Simulation summary

Compound, Space group, Case, Functional, Mean screening shift of the Pt 4f7/2 core level [eV]
hexagonal Au3Pt, P6_3/mmc, element: Pt, DFT (r2SCAN), 0.47